A defect pair of a vacancy on the B sublattice and C replacing B in hexagonal BN (at the measured lattice, charge 0, spin 1, about Cs symmetry, nucleus: N with 2 B at 1.39 to 1.41 Å, 2.73 Å from the atom with the most spin) was studied in DD-PBE0 on HSE06 geometries (remark: not fully relaxed), where its a_iso(¹⁴N) equals 51.3 MHz, its ¹⁴N anisotropic hyperfine constant b (A∥ = a + 2b) equals 18.5 MHz, its quadrupolar coupling constant CQ for nitrogen-14 equals 3.53 MHz and its site spin magnetisation (Voronoi-cell integration) equals 0.754 electrons.